Simulation summary

Crystal	Case	Theory	Remark	Outward kinetic energy left to the Cl once it has escaped (estimated after a recoil of 4.224 eV) [eV]	Outward kinetic energy left to the Cl once it has escaped (estimated after a recoil of 5.473 eV) [eV]
initially clean Ge(100)-p(2×2) (asymmetric dimers) with 4.7 HCl/nm² added	recoil ejection of Cl from the surface, kick along the outward normal to the Cl atom, which has 1 Cl-Ge bond to the surface and is outermost, 1.28 nm² cell at 0 K	r²SCAN molecular dynamics	not checked against measurements	0.19	1.52